Computed values

Compound; Space group; Case; Theory; Largest host-atom relaxation distance [Å]
layered hexagonal AlN; #194; neutral H interstitial, 48-atom cell; PBEsol; 0.087
dhcp Al; -; neutral Al self-interstitial, 36-atom cell; r2SCAN; 1.130
monoclinic ZnPS3; #12; neutral P self-interstitial, 30-atom cell; PBE+D3(BJ); 1.608
cubic Nb3Sn; -; neutral N interstitial, 32-atom cell; PBE; 0.114
hexagonal BaAu5; #191; neutral C interstitial, 36-atom cell; r2SCAN; 0.360
monoclinic AuCrV2O7; #5; neutral Cr self-interstitial, 33-atom cell; PBEsol; 1.342
wurtzite MgTe; P63mc; neutral Mg interstitial, 36-atom cell; PBE; 0.077
monoclinic ordered W0.5Mo0.5S0.5Se1.5; #8; neutral Se self-interstitial, 24-atom cell; PBE+D3(BJ); 1.020